Computed values

When vanadium in Im-3m, No. 229 (under [100] uniaxial tensile stress) is calculated with r²SCAN, the deformation energy ΔE at 1% strain in tension is 0.7 meV/atom, the deformation energy ΔE at 2.5% strain in tension is 4.2 meV/atom and the deformation energy ΔE at 5% strain in tension is 16.1 meV/atom.
When (CH3)2NNH2 adsorbed on C6H6-precovered Mo(110) with 1.7 C6H6 per nm² (1.75 nm² surface supercell) is calculated with rev-vdW-DF2 (remark: this method missed its lab check on clean surfaces; the clean surface's cell may differ in width), the shift in adsorption energy vs. the clean surface (positive if weaker) is 0.42 eV.
We ran r²SCAN on an O atom (bonded to 1 In and 3 Zn at 1.94 to 2.16 Å) in amorphous oxide with a metal composition of In:Ga:Zn = 2:1:3 (quenched, defect-free, sample ID 3) (remark: such values missed their lab check; a learned potential made the glass; the sign means little, as η is near 1) and found that its nuclear quadrupole coupling constant C_Q of ¹⁷O is -1.83 MHz and its quadrupolar asymmetry is 0.98.
When Hf<sub>0.75</sub>Zr<sub>0.25</sub>O<sub>2</sub>:Al (6.25 cat%) in the monoclinic P21/c phase with compensating V_O on 1.56% of sites (fully relaxed Hf<sub>23</sub>Zr<sub>7</sub>Al<sub>2</sub>O<sub>63</sub> supercell, one special quasi-random structure) is calculated with GGA-PBEsol (remark: not checked against measurements), the ⟨ε<sub>∞</sub>⟩ is 4.91.
We ran PBE0-D3(BJ)/SMD//B3LYP-D4 on the aqueous cleavage of the Si-P bond of SiH2(OH)-PH2 (a cluster model of phosphorus-doped silicon) by acid hydrolysis with H3O⁺ (3 extra explicit H2O, [etchant] = 1 M, direct route, no adduct) (remark: this method missed its lab check; probably too high, as the hydronium must stay beside the bond) and found that its Gibbs free energy of activation ΔG‡ at 25 °C for the greatest climb from the reactants or any previously reached minimum is 65.4 kJ mol⁻¹ and its log10 of the Eyring rate constant per bond (s⁻¹) at 25 °C and 1 M etchant is 1.3.
We ran HSE06 on r2SCAN geometries on Cu dopant on the Si lattice site at the Shockley partial with 90° between its line and Burgers vector in silicon in Fd-3m, No. 227 (Burgers vector 1/6⟨112⟩, line along ⟨110⟩, glide plane (111), core structure: glide set, with the double-period reconstruction, one defect per 15.4 Å of line) (remark: not checked against measurements) and found that its most stable charge state at the dislocation core with the Fermi level at mid-gap is -1 e, its stable q (bulk site, E<sub>F</sub> − E<sub>V</sub> = E<sub>g</sub>/2) is -1 e, its charge transition level ε(+1/-1) at the dislocation core, relative to the bulk VBM is 0.24 eV, its charge transition level ε(+1/0) in the bulk, relative to the VBM is 0.17 eV, its charge transition level ε(0/-1) in the bulk, relative to the VBM is 0.45 eV and its charge transition level ε(-1/-2) in the bulk, relative to the VBM is 0.97 eV.
We ran rev-vdW-DF2 on the reaction SiH3Cl* → SiH3* + Cl* on Si-terminated tetragonal WSi2(112) precovered with 12.9 O per nm² (1.24 nm² cell) (remark: this method missed its lab check on clean surfaces' barriers; the surface itself rearranges; may include a further rebuilding of the surface; it binds differently on the clean surface) and found that its change in transition-state energy from the clean surface, with both energies relative to the gas is 1.22 eV.
When the sulfur-oxygen pair (S<sub>As</sub>–O<sub>As</sub>) in ZB gallium arsenide (charge +1, spin 1/2, about Cs symmetry, nucleus: Ga with 2 As at 2.48 Å and 1 S at 2.50 Å, with the most spin) is calculated with HSE (remark: this charge is never the stable one; the isotropic part lacks core polarization), the smallest-magnitude principal value of the ⁶⁹Ga hyperfine tensor is 2526 MHz, the ⁶⁹Ga A-tensor eigenvalue of intermediate magnitude is 2526 MHz and the ⁶⁹Ga principal hyperfine coupling constant (largest in magnitude) is 2753 MHz.
We ran LAK on r2SCAN geometries on an O atom (bonded to 2 Ga and 1 Zn; 2.58 Å from the defect) at an O vacancy (charge +2; the missing O was bonded to 2 Ga and 1 Zn; nearest metals Zn at 1.8 Å, Ga at 2.1 Å, Ga at 2.6 Å, Zn at 3.0 Å and Ga at 3.3 Å) in amorphous Ga-Zn oxide (Ga:Zn = 2:1) (remark: such values missed their lab check; a learned potential made the glass) and found that its nuclear quadrupole coupling constant C_Q of ¹⁷O is 6.00 MHz.
We ran RPBE-D3(0) on r2SCAN+rVV10 geometries on one Si atom on free-standing single-layer 1H-MoS<sub>2</sub> with an opposite-face S divacancy of minimal separation (remark: r2SCAN+rVV10 missed the one such barrier measured; bonds of the sheet break open; only between two bound sites, not for getting free; assumes that the spin changes freely; partly strain, at r2SCAN+rVV10's lattice constant) and found that its activation barrier for migration from the landing site through the 2D layer is 2.65 eV.
When a W atom (in F5W; bonded to 5 F, and to Al of the surface) of the adsorbed product of the step WF6 → WF5* + F* on bare Al(111) slab (adsorbed at a surface density of 0.91 × 10¹⁴ per cm²) is calculated with r2SCAN on r2SCAN+rVV10 geometries (remark: the product may have lower forms), the ground-state Bader charge of W is 0.92 e, the QTAIM charge of W in the presence of the core hole, including the hole's charge is 0.65 e and the change in adsorbate Bader electron population from the ground state to the core-hole state (overestimates electron transfer) is 1.16.
When the carbon-scandium pair (C<sub>i</sub>–Sc<sub>Si</sub>) in 4H-silicon carbide (4H polytype, charge 0, Cs symmetry, local vibrational mode: the only one, mainly a stretch of C-C) is calculated with HSE06 at r2SCAN's lattice, the harmonic vibrational wavenumber is 1724 cm^-1.
When a bismuth dopant on a sulfur site in zinc-blende ZnS in F-43m, No. 216 is calculated with r²SCAN, the Bader charge on Bi for defect charge state q = +2 is 0.21 e, the Bader charge on Bi for defect charge state q = +1 is -0.09 e, the Bader charge on Bi for defect charge state q = 0 is -0.36 e and the Bader charge on Bi for defect charge state q = -1 is -0.60 e.
We ran HISS on missing oxygen atom in amorphous In-Ga-Zn oxide with In, Ga and Zn in the atomic ratio 1:1:4 (realization no. 4 of the 156-atom cell) (remark: a learned potential made the glass; not checked against measurements; corrected for the glass's own relaxation) and found that its E<sub>c</sub> − E(+2/0), lowest-energy site for each charge state is 0.39 eV.
We ran GGA-PBEsol on rutile TiO<sub>2</sub> with 2 Ti replaced by In and 1 by W in a supercell of 16 formula units (minimum-energy configuration among those tried, relaxed to σ = 0, SG P1, ideal rutile axes a ≤ b, one domain, 0 K, constant strain) (remark: the same calculation in r2SCAN+rVV10 missed its lab check; the rutile cell can't hold a distortion that may lower it; the cell is polar, so this may be a frozen ferroelectric's response; undoped rutile TiO2 comes out much too soft) and found that its large-signal permittivity along c over ±1 MV/cm is 223, its dielectric polarization induced by a c-axis bias of 1 MV/cm of the stiffer polarity is 17.39 μC/cm², its energy storage density at 1 MV/cm in the stiffer direction along the c axis is 7.95 J/cm³, its induced dipole moment per unit volume at 1 MV/cm along +c or −c, whichever is dielectrically softer is 21.99 μC/cm² and its stored energy density at 1 MV/cm along c (softer field polarity) is 10.73 J/cm³.
We ran r2SCAN on HSE06 geometries on a cobalt dopant on a hafnium site in ordered Hf<sub>0.5</sub>Zr<sub>0.5</sub>O<sub>2</sub> in Pc, No. 7 (polar orthorhombic phase, Hf and Zr in alternate (001) planes, charge -1, spin 2, about C1 symmetry, nucleus: Zr with 7 O at 2.00 to 2.29 Å, 3.54 Å from the atom with the most spin) (remark: hardly checked against measurements for such a metal; the isotropic part is numerically unsure by about 3 MHz; the isotropic part lacks core polarization; in a test radical the isotropic part was over 25% off the all-electron value) and found that its isotropic hyperfine parameter a for zirconium-91 is -2.09 MHz.
When the band of the antisymmetric C-H stretch of CH3 bonded to Si (6 modes per cell) at the reacting site after the step SiMe3(NMe2) → SiMe3* + NMe2* on bare copper (110) substrate (1.1 nm² supercell) is calculated with r2SCAN+rVV10 (remark: such values missed their lab check in r2SCAN+rVV10; the product may have lower forms), the harmonic vibrational frequency (intensity-weighted average) is 3065 cm^-1, the anharmonic frequency (Morse estimate) is 2935 cm^-1 and the harmonic vibrational frequency upon H-to-D isotopic substitution is 2265 cm^-1.
When the magnesium-magnesium pair (Mg<sub>Al</sub>–Mg<sub>Al</sub>) in θ-alumina in C2/m, No. 12 (charge 0, spin 1, on the Al site with 6 O at a mean 1.93 Å and the Al site with 6 O at a mean 1.93 Å, about Ci symmetry, nucleus: Al with 4 O at 1.73 to 1.82 Å, 1.82 Å from the atom with the most spin, mean of 2 alike) is calculated with PBEsol on HSE06 geometries, the ²⁷Al quadrupolar coupling constant is 8.10 MHz and the spin-up minus spin-down electron count in the atom's Voronoi cell is -0.002 electrons.
We ran r²SCAN on an interface-adjacent O vacancy for o-Hf<sub>0.5</sub>Zr<sub>0.5</sub>O<sub>2</sub>(100) on a-SiO<sub>2</sub> (1.8 Å into the amorphous SiO2 from interface 1, total charge 0, reaction: Si-Si + HF → Si-F + H-Si) (remark: one path at one site in one model; an end point may not be fully relaxed; may include a change elsewhere in the stack; the path dips below its end; the products have a lower arrangement; not checked against measurements) and found that its energy of the final state with respect to the neutral site plus free HF is -0.57 eV.
When a single additional Cd atom in titanium monosilicide in Pnma, No. 62 (occupying a Si site after displacing its Si atom) is calculated with r²SCAN, the partial charge on cadmium from Bader analysis is -0.69 e, the local magnetic moment on Cd is 0 μB, the relaxation volume ΔV<sub>rel</sub> is 27.1 Å³, the shortest cadmium-silicon distance is 2.39 angstrom and the shortest cadmium-titanium distance is 2.66 angstrom.
When the reaction Al(C2H5)3* + ZrCpCl3* → Al(C2H5)3Cl* + ZrCpCl2* on Al-terminated D023-ZrAl3(110) is calculated with harmonic transition-state theory on r2SCAN+rVV10//rev-vdW-DF2 (remark: the same calculation in rev-vdW-DF2 missed its lab check on barriers), the 200 °C forward rate constant per site at unit coverages, log10(k/s⁻¹) is 3.4, the 300 °C forward rate constant per site at unit coverages, log10(k/s⁻¹) is 5.1, the 400 °C forward rate constant per site at unit coverages, log10(k/s⁻¹) is 6.3 and the log10 of the backward rate constant in site⁻¹ s⁻¹ at 300 °C and unit coverages is 4.5.
We ran LAK on r2SCAN geometries on an O atom (bonded to 1 Ga and 3 Zn; 2.99 Å from the defect) at an O vacancy with one H 3.2 Å away (charge -1; as H on metal; the missing O was bonded to 1 In, 1 Ga and 2 Zn; the metals nearest to the vacant site are Ga at 1.5 Å, In at 1.9 Å, Zn at 2.2 Å, In at 3.0 Å and In at 3.6 Å) in amorphous oxide with a metal composition of In:Ga:Zn = 2:1:2 (remark: such values missed their lab check; a learned potential made the glass; metals trap two of the electrons, and in HSE06 such forms are almost never as stable as charge +1) and found that its nuclear quadrupole coupling constant C_Q of ¹⁷O is -3.74 MHz.
When Si-O hydrolysis in Si(NH<sub>2</sub>)<sub>3</sub>-OSiH<sub>3</sub> (SiON cluster model, aqueous, NH<sub>3</sub>-assisted) (3 additional explicit water molecules, 1 M etchant, associative mechanism) is calculated with ωB97M-V/SMD//B3LYP-D4 (remark: this method missed its lab check), the Gibbs free energy of the reactant complex relative to the separated reactants at 25 °C is 20.3 kJ mol⁻¹, the Gibbs free energy of the first transition state (Si-O bond formation and H transfer) relative to the separated reactants at 25 °C is 49.9 kJ mol⁻¹, the G(first intermediate, adduct) − G(separated reactants) at 25 °C is 49.4 kJ mol⁻¹, the G<sub>rel</sub> of intermediate 2 (adduct, 25 °C, reference: reactants at infinite separation) is -5.6 kJ mol⁻¹, the G<sub>rel</sub> of the 3rd TS (Si-O bond-breaking step, T = 25 °C, zero at isolated reactants) is 62.4 kJ mol⁻¹ and the ΔG of the product complex vs. separated reactants (25 °C) is -13.7 kJ mol⁻¹.
We ran rev-vdW-DF2 on the reaction O<sub>2</sub>* → 2 O* on Rh(111) precovered with 2.5 Me-amd per nm² (1.57 nm² cell, Me-amd: N,N'-dimethylacetamidinate) (remark: this method missed its lab check on clean surfaces' barriers) and found that its transition-state energy relative to the adsorbed reactant is 0.06 eV and its reverse barrier referenced to the products adsorbed separately is 2.60 eV.
We ran r²SCAN on an O atom (bonded to 1 Ga and 2 Zn; 2.94 Å from the defect) at interstitial H (charge -1; as a hydroxyl; nearest metals Ga at 2.3 Å, Zn at 2.5 Å, Zn at 3.0 Å, In at 3.2 Å and Zn at 3.4 Å) in amorphous oxide with a metal composition of In:Ga:Zn = 1:3:2 (remark: not checked against measurements; a learned potential made the glass; metals trap two of the electrons, and in HSE06 such forms are almost never as stable as charge +1; without the cell's charged background, about 0.2 eV higher per unit of positive charge; with the core hole its sign may differ) and found that its O 1s binding energy shift in the initial-state approximation, relative to the O mean in the pristine film is -0.17 eV and its initial-state chemical shift of the O 1s XPS binding energy from the same atom's defect-free value is 0.06 eV.
When the nitrogen-aluminum pair (N<sub>O</sub>–Al<sub>Ge</sub>) in α-quartz germanium dioxide (most favourable atomic arrangement for each defect charge) is calculated with r²SCAN (remark: the pair may not be bound; the supercell may bias an open shell's anisotropy; not checked against measurements), the dE_f/dε_∥ ((001) biaxial strain, tension positive, charge state -1, E<sub>F</sub> = E<sub>VBM</sub>) is -34 meV/%, the minimum ∂E<sub>form</sub>/∂ε over orientations, uniaxial tension along [100] with lateral relaxation, charge state -1, Fermi level at E<sub>v</sub> is -27 meV/% and the max. dE_f/dε over orientations (uniaxial stress ∥ [100], tensile ε > 0, q = -1, E<sub>F</sub> = E<sub>VBM</sub>) is 1 meV/%.
When the gas-phase ligand exchange Ru(Me-amd)2(CO)2 + SiH2I2 → Ru(Me-amd)I(CO)2 + SiH2IN(C(CH3)(NCH3))(CH3) (Me-amd: N,N'-dimethylacetamidinate) is calculated with ωB97X-D3(BJ), the length of the new silicon–nitrogen bond in the second reaction product is 1.80 angstrom, the Si–N Mayer bond order in the second product (new bond) is 1.41 and the q<sub>Hirshfeld</sub>(Si) in product 2 is 0.30 e.
When a niobium dopant on a zirconium site in zirconium nitride in Fm-3m, No. 225 (rich limits from the elemental reference phases or the onset of spontaneous vacancy formation, neglecting secondary compound phases) is calculated with PBEsol on r2SCAN geometries (remark: not checked against measurements), the defect formation energy of dissolved Nb, Zr-rich chemical potentials, bulk Nb reference is 1.05 eV and the defect formation energy of dissolved Nb, N-rich chemical potentials, bulk Nb reference is -1.92 eV.
When the ligand transfer F* + AlCl(CH3)2 → Cl* + AlF(CH3)2, which hands Cl to the added Al atom (originally bonded to 5 F; already with 1 Cl in place of as many F) on α-AlF<sub>3</sub>(01-12) with an added AlF<sub>3</sub> monomer (surface unit cell of 1.92 nm²) is calculated with rev-vdW-DF2//r2SCAN+rVV10 (remark: r2SCAN+rVV10 missed its lab check on barriers; a higher saddle may lie on the way; a lower path may exist; the saddle covers only part of the step), the barrier height measured from the adsorbed state is 2.49 eV, the transition state energy with respect to the separated reactants is 0.58 eV, the reverse barrier height referenced to the adsorbed products is 2.74 eV and the effective activation energy E<sub>a</sub>,eff (largest uphill climb from any state to a later one, desorption included) is 2.49 eV.
We ran TASK on r2SCAN+rVV10 geometries on a shorted HfO<sub>2</sub>-based FeCAP (Pca21 phase, (111) orientation) with Pd(111) electrodes (single-domain film of 6 cation layers, sharp interfaces, fcc Pd electrodes strained to the film lattice, P relative to cubic fluorite) (remark: the same calculation in r2SCAN+rVV10 missed its lab check; includes any change in the interface's bonding) and found that its change in electron Schottky barrier height on polarization reversal (P away from minus toward the electrode) is 0.18 eV.
We ran r2SCAN+rVV10 on the band of the antisymmetric N-H stretch of hydrogen-bonded NH2 bonded to Si (mixed with the antisymmetric N-H stretch of weakly hydrogen-bonded NH2 bonded to Si; one mode per cell) at the reacting site after the step Ru(dmbd)(CO)3 → Ru(dmbd)(CO)2* + CO (dmbd = 2,3-dimethylbutadiene) on β-Si<sub>3</sub>N<sub>4</sub>(0001) covered with NH<sub>2</sub> (6.0 nm⁻²) and NH (6.0 nm⁻²) (1.5 nm² supercell) (remark: not checked against measurements; the product may have lower forms) and found that its absolute IR intensity A per cell (E-field perpendicular to the surface) is 51 km/mol.
We ran r²SCAN on Ta on Hf's site in amorphous Hf41Si11N48 (mean over sites) (remark: a learned potential made the glass) and found that its atoms-in-molecules (AIM) charge on Ta is 1.84 e, its V<sub>B</sub>(Ta) is 13.4 Å³, its magnetic moment of Ta is 0 μB and its nearest-neighbor distance of Ta is 2.07 angstrom.